Formula & Symmetry & System & Theory & Remark & Result & observed \\
\hline
chalcopyrite CuAlS2 & I-42d & at 4 GPa & M08-SO & - & computed electronic band gap 5.35 eV & CuAlS2 (chalcopyrite, I-42d) at ambient pressure: band gap 3.49 eV (300 K, direct, electroreflectance) \\
AlB$_2$N$_3$ & Cmc2$_1$ & +3% equibiaxial strain in (001) & DFT (PBEsol) & - & minimum optical phonon frequency ω$_{min}$ at the Γ point (imaginary modes negative) 205.2 cm⁻¹; κ$_l$,avg (300 K) 66.75 W m⁻¹ K⁻¹; isotopically pure lattice thermal conductivity κ$_{pure}$ at 300 K, averaged over x, y and z 68.79 W m⁻¹ K⁻¹ & - \\
Zn$_4$S$_2$SeTe & Cm & - & TASK & - & m$_e$* 0.22 m_e & - \\
K2TaNbO6 & R3 & - & TASK & - & computed electronic band gap 5.08 eV & KTa0.5Nb0.5O3 (alloy): band gap 3.6 eV \\
SrBa3S4 & R-3m & on the lattice of SrPb3S4 & DFT (PBEsol) & - & minimum optical phonon frequency ω$_{min}$ at the Γ point (imaginary modes negative) 74.34 cm⁻¹; orientationally averaged electronic relative permittivity ε$_r$,∞ 5.598; isotropically averaged refractive index n(λ → ∞) 2.366; birefringence Δn (n$_e$ − n$_o$) 0.007 & - \\
tetragonal Fe$_2$B & I4/mcm & at a pressure of 8 GPa & HSE06 hybrid DFT & without LO-TO splitting & highest optical phonon frequency at Γ 591 cm⁻¹ & - \\
Hf$_3$CO$_2$ & I4/mmm & - & HSE06 hybrid DFT & - & average DOS within approximately ±0.2 eV of the Fermi level 0.308 states/eV per atom & - \\
AgHI2 & I4/mcm & - & r2SCAN meta-GGA & - & formation energy -0.11 eV/atom & - \\
AuCu I & - & [100] axis strained uniaxially by -2% & EAM (force field) & without LO-TO splitting & highest optical phonon frequency at Γ 214 cm⁻¹ & - \\
Zn4S3Te & R3m & - & DFT-LDA & - & formation energy -0.75 eV/atom & - \\
InTaO$_4$ & Cmmm & [010]–[100] shear strain: +4.5% & HSE06+BSE & - & exciton binding energy (lowest direct state) 0.616 eV; real part of the complex refractive index at 589 nm with excitonic effects 2.208 & - \\
La2MgZnN & P4/mmm & - & DFT (PBEsol) & - & mean atomic volume 21.9 Å^3/atom & - \\